DFT results

With rVV10, we obtain for CSe2 (carbon diselenide) [Cmce, #64] (at 3 GPa) a V/N of 23 Å³ per atom. With M08-HX, we obtain for Tl2HgSnS4 [C2, #5] (on the lattice of Cs2HgSnS4) a calculated Eg^dir of 4.682 eV. With PET-OMat-S (machine-learned potential), we obtain for Ti2CrCoPt2Al2 [Pmmm] a bulk modulus B0 of 172 GPa. With HSE06, we obtain for Sc3Ga [Immm, #71] (remark: doubtful: it includes the strain energy of another functional's geometry) a total energy with respect to the P63/mmc structure of -30.43 meV atom⁻¹. Calculations on MgMn2HgSTe3 [Pm] with HSE06 (remark: not the ground state) yield a maximum local spin moment of 4.512 Bohr magnetons. With rev-vdW-DF2, we obtain for WTa2S4Se2 [P3m1, #156] a DOS within ~0.2 eV of EF of 0.595 states/eV per atom. Calculations on HgZn5Se2Te4 [P3m1] with PET-MAD-S 1.6 (machine-learned potential) yield a formation energy from the elements of -0.6 eV atom⁻¹. With PBEsol, we obtain for VSiP [P4/nmm, #129] a V/N of 13 Å³ per atom. Calculations on Ge3SnSe2Te2 [P4mm, #99] (-0.8% uniaxial strain along [110]) with r²SCAN yield a strain energy of 0.878 meV atom⁻¹ and an applied uniaxial stress (σ > 0 for tension) of -1.204 GPa. Calculations on HfTa3N4 [C2/m, #12] (on the lattice of HfMo3N4) with r²SCAN yield an average nearest-neighbor distance ⟨dNN⟩ of 2.191 Å and a mean distance d_avg of the 6 nearest atoms from the Ta site of 2.199 Å. With r²SCAN+rVV10, we obtain for Sn3S5Se [R3, #146] a hole effective mass mh* harmonically averaged over directions of 1.031 m0. Calculations on LaZnPS [R-3m, #166] with HSE06 yield a calculated Eg^dir of 0.917 eV. With HSE06, we obtain for FePt2Co [Pmmm, #47] a V/N of 14 Å³ per atom. With r²SCAN+rVV10, we obtain for Mo2Se3Te [R3m] a hole effective mass mh* harmonically averaged over directions of 1.164 m0, a Voigt–Reuss–Hill shear modulus of 32.24 GPa, a polycrystalline Young's modulus (Hill) of 78.73 GPa, a second-order elastic constant C11 of 170.3 GPa and a second-order elastic constant C12 of 41.78 GPa. With HSE06, we obtain for MnNi2Al [Cmmm] (on the lattice of MnPt2Al) a magnetization M of 1.3 μ_B/atom. With r²SCAN, we obtain for Al7N5As2 [R3m] a formation energy from the elements of -1.0 eV atom⁻¹. Calculations on Cd3Be2Se5 [Imm2, #44] with PET-OMAD-S (machine-learned potential) (remark: without LO-TO splitting) yield an ω_max(Γ) of 488 cm-1. With TPSS, we obtain for SrZn5P4 [P-3m1, #164] a DOS within ~0.2 eV of EF of 0.097 states/eV per atom. Calculations on ordered In0.25Sc0.75N [Imm2, #44] with PBEsol yield a hole effective mass mh* harmonically averaged over directions of 0.460 m0, a Voigt–Reuss–Hill shear modulus of 64.12 GPa, a polycrystalline Young's modulus (Hill) of 170.2 GPa, a VRH Poisson's ratio of 0.328 and an isotropic aggregate VP of 7.304 km/s. Calculations on FeGeO2 [P4/nmm] (on the lattice of SnGeO2) with r²SCAN+rVV10 yield an average nearest-neighbor distance ⟨dNN⟩ of 1.991 Å and a mean distance d_avg of the 4 nearest atoms from the Fe site of 1.958 Å. With PBEsol, we obtain for Ir3SiO8 [Immm, #71] a DOS within ~0.4 eV of EF of 0.395 states/eV per atom. Calculations on TaNbWMo [F-43m] (+2.25% uniaxial strain along [001], other dimensions held) with SevenNet-l3i5 (machine-learned potential) yield a strain energy of 7.600 meV atom⁻¹ and an applied uniaxial stress (σ > 0 for tension) of 6.157 GPa. With r²SCAN, we obtain for Cu2CdGeTe4 [P1, #1] a calculated E_gap of 0.0 eV. With HSE06, we obtain for MgMnIrPt [F-43m, #216] (remark: not the ground state; without LO-TO splitting) an ω_max(Γ) of 316 cm-1.